{"compound": "H2(ads) → 2 H(ads) on Mo(321) with 10.8 preadsorbed O atoms per nm²", "system": "surface cell area 1.11 nm²", "method": "rev-vdW-DF2", "length of the breaking H-H bond at the TS [angstrom]": 1.19, "TS imaginary mode frequency with a frozen slab (absolute value) [cm⁻¹]": 912, "net adsorbate charge at the transition state from Bader analysis [e]": -0.26}
{"compound": "monoclinic HfO2", "space_group": "#14", "system": "point defect Ti_{Hf}, charge -2, spin 1, about C1 symmetry, nucleus: O with 3 Hf at 2.10 to 2.18 Å and 1 Ti at 2.25 Å, 2.25 Å from the atom with the most spin", "method": "hybrid DFT (HSE06)", "principal component of A(¹⁷O) with the smallest absolute value [MHz]": 0.19, "¹⁷O principal hyperfine coupling constant (middle by magnitude) [MHz]": 2.29, "largest-magnitude principal value of the ¹⁷O hyperfine tensor [MHz]": 3.40, "core spin-polarisation contribution to A_iso(¹⁷O) [MHz]": 0.46}
{"compound": "gaseous iodomethane (CH3I)", "system": "I atom (bonded to C), free molecule", "method": "r2SCAN on r2SCAN+rVV10 geometries", "net Bader charge of the iodine atom in the ground state [e]": -0.01, "Bader charge of I with the core hole (hole charge included) [e]": 0.57}
{"compound": "Ru2Si", "space_group": "#62", "system": "geometry optimized at the r²SCAN level, axis convention b < a < c", "method": "PBEsol + Boltzmann transport with a constant mean free path", "remark": "not checked against measurements", "three-axis average of the transverse orbital MR at a field-mean free path product of 100 T nm [%]": 1.7, "three-axis average of the transverse orbital MR at a field-mean free path product of 1000 T nm [%]": 37, "longitudinal orbital magnetoresistance Δρ/ρ at Bℓ = 100 T nm, averaged over three axes [%]": 0.78, "longitudinal orbital magnetoresistance Δρ/ρ at Bℓ = 1000 T nm, averaged over three axes [%]": 16}
{"compound": "the hcp Os(0001) / fcc Ir(111) junction", "system": "listed from the bottom up, strained by up to 0.4%, close-packed rows parallel", "method": "r2SCAN + Landauer transport", "remark": "this method missed its lab check; an idealized interface", "specific resistance (resistance × area) [fΩ m²]": 0.339, "1 − T̄ for electrons incident from the lower Os (T̄ = mean transmission probability) [%]": 26.6, "average probability that an electron coming from the upper Ir is reflected [%]": 43.8, "Landauer conductance per unit area [×10¹⁵ S/m²]": 1.039}
{"compound": "Hf(MeCp)2Me(OMe) adsorbed on TiN(111), with a full layer of NH in the places of the next N", "system": "coverage 0.68 per nm², intact", "method": "r2SCAN+rVV10", "remark": "an idealized termination", "net Bader charge of the adsorbate [e]": -0.01, "change in work function on adsorption (ΔΦ) [eV]": 0.25}
{"compound": "zinc blende GaN doped with 8.33% B on the cation sites", "system": "relaxed lattice parameters and positions (zero stress), one Ga44B4N48 SQS, no configurational averaging", "method": "r2SCAN+rVV10", "effective coordination number around Ga": 4.0, "average first-shell bond length of Ga [angstrom]": 1.938, "effective coordination number around B": 3.9, "average first-shell bond length of B [angstrom]": 1.647, "effective coordination number around N": 3.7, "average first-shell bond length of N [angstrom]": 1.890}
{"compound": "freestanding (101)-oriented rutile TiO2 (P42/mnm) film 6 cation layers thick", "system": "double-sided adsorption, 3 H2O per side per (2×1) cell of 50 Å²", "method": "PBEsol on r2SCAN+rVV10 geometries", "remark": "not checked against measurements; these methods wrongly put other TiO2 phases below rutile", "energy above the bulk rutile polymorph (P42/mnm) plus free H2O at 0 K [meV per cation]": -31.0}
{"compound": "gas-phase reaction Ti(iPr)Cl3 → TiCl3 + iPr", "method": "a collision-limit estimate on CCSD(T)//PBE0-D3(BJ)", "remark": "not checked against measurements", "log10 of an upper bound on the high-pressure rate constant in s⁻¹ at 200 °C": -4.4, "log10 of an upper bound on the high-pressure rate constant in s⁻¹ at 300 °C": -0.3, "log10 of an upper bound on the high-pressure rate constant in s⁻¹ at 400 °C": 2.6}
{"compound": "Si(100)-(2×1), with one NH2 and one H on each dimer, and every NH2 on the same side of the row", "system": "band of the Si-N stretch of NH2 bonded to Si (mixed with the motion of the slab's own bonds; 3 modes per cell) at the reacting site before the step N-H* + MoO2Cl2 → N-MoO2Cl* + HCl, 1.2 nm² cell", "method": "DFT (PBEsol)", "intensity-weighted band centre (harmonic) [cm⁻¹]": 797}
{"compound": "electron-induced dipolar dissociation (DD) of an isolated Ir(OAc) molecule into Ir⁺ and [OAc]⁻", "method": "CCSD(T)//ωB97X-D3(BJ)", "remark": "not checked against measurements; a ground state's spin is unsure", "reaction threshold energy from thermochemistry at 0 K [eV]": 8.61}
{"compound": "Si-terminated ZrSi2(021) surface with an adsorbed layer of atomic zirconium (lattice constants c < a < b)", "system": "surface cell area 0.92 nm²", "method": "RPBE//rev-vdW-DF2", "remark": "not checked against measurements; lies above a mixture of thinner and denser layers in rev-vdW-DF2", "integral formation energy per adsorbate at 3.3 nm⁻², Zr(s) reference [eV]": -0.14, "integral formation energy per adsorbate at 5.5 nm⁻², Zr(s) reference [eV]": -0.10, "integral formation energy per adsorbate at 6.6 nm⁻², Zr(s) reference [eV]": -0.13, "integral formation energy per adsorbate at 8.7 nm⁻², Zr(s) reference [eV]": -0.20, "integral formation energy per adsorbate at 10.9 nm⁻², Zr(s) reference [eV]": -0.13}
{"compound": "*CH3C(O)O → *CH2C(O)O + *H over Rh(211)", "method": "harmonic transition-state theory on r2SCAN+rVV10//rev-vdW-DF2", "remark": "the same calculation in rev-vdW-DF2 missed its lab check on barriers; the slab's lower magnetic state isn't used", "lg(k_fwd/s⁻¹) at 200 °C": 2.4, "lg(k_fwd/s⁻¹) at 300 °C": 4.0, "lg(k_fwd/s⁻¹) at 400 °C": 5.2, "log10 of the reverse rate coefficient in s⁻¹ per surface site at 300 °C, for unit coverages of the reacting species": 5.6}
{"compound": "an isolated pair of neutral As and Ag atoms", "system": "lowest electronic state found, positive if the Ag end is positive", "method": "scalar-relativistic r2SCAN", "dipole moment at a separation of 0.3 Å [D]": -1.70, "dipole moment at a separation of 0.4 Å [D]": -1.67, "dipole moment at a separation of 0.45 Å [D]": -1.80, "dipole moment at a separation of 0.5 Å [D]": -1.04, "dipole moment at a separation of 0.6 Å [D]": -1.54, "dipole moment at a separation of 0.7 Å [D]": -1.83}
{"compound": "initially bare Pt(111), after adsorbing 15.0 Br per nm²", "system": "0.80 nm² cell", "method": "r2SCAN+rVV10", "remark": "a rebuilt layer, which a real surface needn't reach; from a provisional projection; r2SCAN+rVV10's magnetism here may be an artefact", "avg. ICOHP (Pt–Pt back bonds, intact), before modification, surface Pt binding 1 added Br [eV]": -1.07, "bond-averaged ICOHP for intact back bonds from surface Pt with 1 added Br to neighboring Pt, after modification [eV]": -1.10}
{"compound": "gaseous AuBr3⁺", "system": "rearranged, cation of: gold tribromide", "method": "ωB97M-V//ωB97X-D3(BJ)", "lowest-energy spin multiplicity": 2}
{"compound": "surface decomposition of SiCl3I* to SiCl2I* + Cl* on the Si termination of NbSi2(10-12)", "method": "r2SCAN+rVV10//rev-vdW-DF2", "remark": "the same calculation in rev-vdW-DF2 missed its lab check; further bonds break past the saddle", "barrier height from the adsorbed reactant to the transition state [eV]": 0.72, "TS energy vs. gas-phase reactant [eV]": 0.17}
{"compound": "SiCl2N(CH3)2 on the Si-terminated (10-12) surface of TaSi2", "method": "RPBE//rev-vdW-DF2", "remark": "the same calculation in rev-vdW-DF2 missed its lab check", "formation energy with respect to gaseous CH4, NH3, SiH4, HCl and H2 [eV]": 0.11}
{"compound": "α-Al2O3", "space_group": "R-3c", "system": "interstitial Cu, charge 0, spin 1/2, about C1 symmetry, nucleus: O with 4 Al at 1.85 to 2.02 Å, 1.85 Å from the atom with the most spin", "method": "DD-PBE0 on HSE06 geometries", "remark": "this charge is never the stable one", "a_iso(¹⁷O) [MHz]": -27.6, "anisotropic part b of the ¹⁷O hyperfine interaction (A∥ = a_iso + 2b) [MHz]": -2.21, "¹⁷O quadrupole coupling constant [MHz]": 2.50, "Voronoi spin population of the atom [electrons]": 0.015}
{"compound": "*CH3CH(CH2)NC(CH3)NCH(CH3)CH3 → *CH3CH(CH)NC(CH3)NCH(CH3)CH3 + *H over Co(0001)", "method": "harmonic transition-state theory on r2SCAN+rVV10//rev-vdW-DF2", "remark": "the same calculation in rev-vdW-DF2 missed its lab check on barriers; its magnetic state may differ from rev-vdW-DF2's", "lg(k_fwd/s⁻¹) at 200 °C": 5.8, "lg(k_fwd/s⁻¹) at 300 °C": 7.2, "lg(k_fwd/s⁻¹) at 400 °C": 8.1, "log10 of the reverse rate coefficient in s⁻¹ per surface site at 300 °C, for unit coverages of the reacting species": 6.5}
{"compound": "amorphous Si3N4 with 4.3 NH2 and 4.3 NH per 100 Å² of surface", "system": "reaction [CH3O3S]* + Hf(NMe2)4 → NMe2* + [CH3O3S]Hf(NMe2)3 (Hf(NMe2)4 = tetrakis(dimethylamido)hafnium) at a full inhibitor layer of methanesulfonic acid (bound by MeSO3H + NH2* → CH3SO3* + NH3; 3.4 per nm²), 1.16 nm² supercell, gas pressure 10 Pa", "method": "transition-state theory on r2SCAN+rVV10", "remark": "not checked against measurements; a higher saddle may lie on the way; an unconfirmed saddle; its edge-sharing tetrahedra may be unusually reactive; one patch of a glass that a learned potential made; the slab has a lower form; with estimated vibrations", "log₁₀ of the net reaction rate per surface site (s⁻¹) at 150 °C, side reactions ignored": -40.9, "log₁₀ of the net reaction rate per surface site (s⁻¹) at 250 °C, side reactions ignored": -34.4, "log₁₀ of the net reaction rate per surface site (s⁻¹) at 350 °C, side reactions ignored": -29.9}
{"compound": "O3 on clean Si0.5Ge0.5(100), p(2×2) reconstruction with asymmetric (buckled) dimers", "system": "coverage 0.82 per nm², reacted: split into 3 × O (on Si), 2 O-O bonds opened", "method": "HSE06-D3//r2SCAN+rVV10", "remark": "the same calculation in r2SCAN+rVV10 missed its lab check; one random arrangement of the alloy; other products may be lower", "reactive adsorption energy E_ads vs. gas-phase adsorbate (more negative = stronger binding) [eV]": -12.92}
{"compound": "4H-SiC", "space_group": "P63mc", "system": "Na on C's site, 4H polytype, hexagonal (h) C site, charge +3, Na relaxed off the site, like an interstitial beside a vacancy, no free-carrier scattering, 1e20 defects/cm³", "method": "r2SCAN + T-matrix and Boltzmann transport", "remark": "this method missed its lab check on dopants that give free carriers; the defect's scattering is probably a little low", "κL (⊥ c, 300 K) [W m⁻¹ K⁻¹]": 141, "c-axis lattice thermal conductivity κL at room temperature [W m⁻¹ K⁻¹]": 130}
{"compound": "SiGe (F-43m) with N on 6.25% of the Si sites (1.5×10²¹ cm⁻³)", "system": "ordered alloy, periodic array of neutral dopants, at the undoped r2SCAN lattice", "method": "DFT (r2SCAN)", "remark": "not checked against measurements", "mean normal strain (εxx + εyy + εzz)/3 on freeing the cell [%]": -0.935, "relative change in lattice parameter per unit dopant concentration [Å^3]": -6.39, "calculated Eg(strained) − Eg(unstrained) for the dopant-induced lattice strain alone [eV]": -0.043}
{"compound": "gaseous AlHFCl⁻", "system": "doublet, anion of: chlorofluorohydridoaluminium", "method": "ωB97X-D3(BJ)", "harmonic vibrational wavenumber (mode 1 of 6, in increasing order) [cm⁻¹]": 187, "harmonic vibrational wavenumber (mode 2 of 6, in increasing order) [cm⁻¹]": 398, "harmonic vibrational wavenumber (mode 3 of 6, in increasing order) [cm⁻¹]": 574, "harmonic vibrational wavenumber (mode 4 of 6, in increasing order) [cm⁻¹]": 606, "harmonic vibrational wavenumber (mode 5 of 6, in increasing order) [cm⁻¹]": 703, "harmonic vibrational wavenumber (mode 6 of 6, in increasing order) [cm⁻¹]": 1710}
{"compound": "amorphous In-Ga oxide (In:Ga = 1:1)", "system": "O atom (bonded to 1 In and 2 Ga; to 2 In and 2 Ga without the defect; 3.54 Å from the defect) at an O vacancy holding two H (charge 0; as two H on metals; the missing O was bonded to 1 In and 2 Ga; nearest metals Ga at 1.8 Å, In at 2.1 Å, Ga at 2.9 Å, Ga at 3.0 Å and Ga at 3.3 Å)", "method": "DFT (r2SCAN)", "remark": "not checked against measurements; a learned potential made the glass; includes a lasting rearrangement of the glass; with the core hole its sign may differ", "initial-state O 1s core-level binding energy shift relative to the O average in the defect-free film [eV]": -0.35, "initial-state ΔBE(O 1s) vs. the same atom without the defect [eV]": -0.28}
{"compound": "the reaction H2O* → OH* + H* on Si-terminated C54-TiSi2(111)", "method": "rev-vdW-DF2", "stretched O-H bond length in the TS geometry (bond breaking) [angstrom]": 1.29, "TS imaginary mode frequency with a frozen slab (absolute value) [cm⁻¹]": 1294, "net adsorbate charge at the transition state from Bader analysis [e]": -0.51, "zero-point vibrational energy correction to the forward reaction barrier [eV]": -0.18}
{"compound": "interstitial H in amorphous Ga-Zn-O with an Ga/Zn atomic ratio of 1/5", "system": "defect charge -1, H bridging two Zn at 1.60 and 1.74 Å, H to nearest O 2.69 Å", "method": "DFT (r2SCAN)", "remark": "a learned potential made the glass; this method's wavenumbers just missed their lab check", "maximum harmonic vibrational wavenumber of H [cm⁻¹]": 1738, "Bader charge of H [e]": -0.43}
{"compound": "amorphous phase of InGaZnO4 (270 K/ps quench)", "system": "O atom (bonded to 2 In and 2 Zn at 1.97 to 2.35 Å), pristine, quenched model 4", "method": "HSE06 on r2SCAN geometries", "remark": "such values missed their lab check; a learned potential made the glass", "nuclear quadrupole coupling constant C_Q of ¹⁷O [MHz]": 2.97}
{"compound": "organosilicate glass (SiCOH) with CH3/Si = 2/3 (Si27C18O45H54 model)", "system": "reaction Si-O + H2S → Si-SH + H-O of one molecule with one Si-O bond, for cleavage of one 1.63 Å bond selected for a low transition-state energy, where the attacked Si has 4 O neighbors and the departing O has 2 Si neighbors, with an Si–O–Si angle of 126°", "method": "rev-vdW-DF2 on r2SCAN+rVV10 geometries", "remark": "barely checked against measurements; the glass is a bond-switching model; probably about 0.2 eV too low, to judge by coupled cluster on molecules", "energy of the transition state with respect to the separated reactants (free molecule and glass) [eV]": 1.30, "ΔE‡ relative to the molecule's lowest minimum beside the bond [eV]": 1.62}
{"compound": "SiN on the Si-terminated (111) surface of CoSi2", "method": "rev-vdW-DF2", "net Bader charge of the adsorbate [e]": -0.92, "adsorption-induced work function change at a coverage of one adsorbate per 1.12 nm² [eV]": -0.08, "top harmonic vibrational frequency of the adsorbed species [cm⁻¹]": 1010}
{"compound": "aqueous conversion of [CrF(H2O)5]⁺ (octahedral, quintet) to [CrF(H2O)4]⁺ (square pyramidal, quintet)", "system": "reaction balanced with liquid water", "method": "LC-ωPBE-D3(BJ)/SMD//B3LYP-D4 with no outer waters", "remark": "not checked against measurements", "standard Gibbs free energy change at 25 °C [kJ/mol]": -8.1}